We ran PBEsol on monoclinic ordered AgAlSe0.5S1.5 (space group C2) ((001) biaxial strain, ε = -1.5%) and found that its electron effective mass is 0.19 mₑ.